crystal; space group; case; functional; remark; surface energy σ [J/m^2]
(140) Zn2Ni4Y3 surface; Amm2, orthorhombic; ISPIN = 1; r2SCAN+rVV10; -; 1.58
(31-1) Ru3Ca2O8 surface; C2/m, monoclinic; -; DFT (r2SCAN); -; 1.11
(100) arsenopyrite-type RhSb2 surface; -; -; DFT (r2SCAN); -; 0.92
YCuSi2; Cmcm; (001) surface; DFT (r2SCAN); -; 1.08
MgSnO3; R3c; (01-12) surface; DFT (r2SCAN); may be polar; 1.87
(111) HgAg2GeO4 surface; Fmm2, orthorhombic; -; DFT (r2SCAN); -; 0.50
Ba3Ag3Zn; C2/m; (113) surface; DFT (r2SCAN); -; 0.47
(100) EuLi2SiSe4 surface; I-42m, tetragonal; -; DFT (r2SCAN); -; 0.40
(010) InCdAsS surface; Pmn21, orthorhombic; -; DFT (r2SCAN); -; 0.41
(001) Cd4TeSeS2 surface; I-42m, tetragonal; -; DFT (r2SCAN); -; 0.48
(110) HfLa3O surface; Pm-3m, cubic; -; r2SCAN+rVV10; perhaps lowered by a distortion; 1.25
(10-10) Mn2MgAs2 surface; P-3m1, trigonal; -; DFT (r2SCAN); -; 1.09
(110) Sn4Pd2Pr surface; Cmcm, orthorhombic; -; r2SCAN+rVV10; -; 1.08
monoclinic FePO4; P21/c; (11-1) surface; r2SCAN+U; -; 0.59
(10-11) Co2Fe7Lu3 surface; R-3m, rhombohedral; -; DFT (r2SCAN); -; 1.95
KAlMo2O8; P-3m1; (10-13) surface; DFT (r2SCAN); -; 0.40
(11-20) BiSbTe3 surface; R3m, rhombohedral; -; r2SCAN+rVV10; -; 0.47
Sc6CAs2; P21/c; (10-2) surface; DFT (r2SCAN); -; 1.27
(101) In5Zn3Ba2 surface; Ibam, orthorhombic; -; DFT (r2SCAN); -; 0.69
(0001) Bi8Te3 surface; R-3m, rhombohedral; -; r2SCAN+rVV10; -; 0.23
CaRhAl4Si2; P4/mmm; (101) surface; DFT (r2SCAN); -; 1.18
(21-31) WY6O12 surface; R-3, rhombohedral; -; r2SCAN+rVV10; -; 1.22
(100) Rb2SiP2 surface; Ibam, orthorhombic; -; r2SCAN+rVV10; -; 0.33
(132) Be2CdSe3 surface; Fdd2, orthorhombic; -; r2SCAN+rVV10; -; 0.56